DFT results

monoclinic Sc2CaTe4 in P2/m, p-type transport by HSE06 with spin–orbit coupling → highest power factor normalised by the relaxation time at room temperature with a Seebeck coefficient of magnitude no less than 100 microvolts per K 2.4 ×10¹⁰ W/(m K² s), highest power factor normalised by the relaxation time at 600 K with a Seebeck coefficient of magnitude no less than 100 microvolts per K 9.7 ×10¹⁰ W/(m K² s)
MgAlBO4 in Pnma, electrons by HSE06 with spin–orbit coupling → (S²σ/τ)_max at room temperature 2.8 ×10¹⁰ W/(m K² s), (S²σ/τ)_max at T = 600 K 7.8 ×10¹⁰ W/(m K² s), (S²σ/τ)_max at T = 900 K 14 ×10¹⁰ W/(m K² s)
tetragonal SnIn2S in I-42d, electrons in the conduction band by r2SCAN with spin–orbit coupling (remark: The undoped crystal's own electrons and holes change the coefficient by 10 μV/K or more up to 10¹⁸ per cm³ at 300 K, up to 10¹⁸ at 600 K and up to 10¹⁹ at 900 K, and the second set's often at heavier doping and lower temperature too. Those values hang on the gap, and on giving electrons and holes the same relaxation time. r2SCAN can close a real gap. HSE06 gives these bands a gap of 0.25 eV) → (S²σ/τ)_max at room temperature 0.45 ×10¹⁰ W/(m K² s), (S²σ/τ)_max at T = 600 K 1.7 ×10¹⁰ W/(m K² s), (S²σ/τ)_max at T = 900 K 3.6 ×10¹⁰ W/(m K² s)
tetragonal BeHg3S4 in I-42m, electrons in the conduction band by HSE06 with spin–orbit coupling → (S²σ/τ)_max at room temperature 1.5 ×10¹⁰ W/(m K² s), (S²σ/τ)_max at T = 600 K 4.1 ×10¹⁰ W/(m K² s), (S²σ/τ)_max at T = 900 K 7.3 ×10¹⁰ W/(m K² s)